{"compound": "clean 2×1-reconstructed Si(001) surface", "system": "band of the Sb-H stretch of SbH2 bonded to Si (the lower in wavenumber of 2 such; one mode per cell) at the reacting site after the step SbH3(g) → SbH2* + H* (at the two atoms of one dimer (bare Si and bare Si)), 2.4 nm² per periodic cell", "method": "PBEsol", "remark": "not checked against measurements; the product may have lower forms", "infrared intensity I_⊥ (per cell, field perpendicular to the surface plane) [km/mol]": 2.5}
{"compound": "NH2-terminated α-cristobalite SiO2(101) (4.9 NH2/nm²)", "system": "band of the bend of NH bonded to Hf and Si (one mode per cell) at the reacting site after the step N-H* + HfCl4 → N-HfCl3* + HCl, 1.6 nm² per periodic cell", "method": "PBEsol", "remark": "not checked against measurements; one of several forms of this termination; the product may have lower forms", "infrared intensity I_⊥ (per cell, field perpendicular to the surface plane) [km/mol]": 110}
{"compound": "β-Si3N4(0001) with 6.0 NH2 and 6.0 NH per nm²", "system": "band of the bend of NH bonded to two Si (the highest in wavenumber of 3 such; one mode per cell) at the reacting site after the step N-H* + SiMe2(NMe2)2 → N-SiMe2(NMe2)* + HNMe2, 1.5 nm² cell", "method": "PBEsol", "remark": "not checked against measurements; the product may have lower forms", "infrared intensity I_⊥ (per cell, field perpendicular to the surface plane) [km/mol]": 87}